Ge3Si3N8 [P-6], neutral N interstitial, 28-atom cell by LDA => maximum host-atom displacement 0.458 Å
BiSbSeTe2 [R3m, rhombohedral], Te_i^0, 35-atom cell by PBE+D3(BJ) => maximum host-atom displacement 1.182 Å
rutile SnO2 [P42/mnm, tetragonal], O_i^0, 24-atom cell by PBE => maximum host-atom displacement 0.731 Å
Al2NP [P3m1], neutral P interstitial, under -2% of biaxial strain in the (0001) plane (on the ordered crystal's own axes), 36-atom cell by PBEsol => maximum host-atom displacement 1.685 Å
MoVS2Te2 [P3m1, trigonal], H_i^0, 24-atom cell by PBE+D3(BJ) => maximum host-atom displacement 0.074 Å
Ta3Sb [Pm-3n], neutral H interstitial, 32-atom cell by PBE => maximum host-atom displacement 0.061 Å
niobium tungsten rhenium sulfide NbW2ReS8 [Pmm2, orthorhombic], O_i^0, 24-atom cell by rev-vdW-DF2 => maximum host-atom displacement 0.113 Å
InGaNSb [R3m, rhombohedral], Ga_i^0, 28-atom cell by PBEsol => maximum host-atom displacement 1.928 Å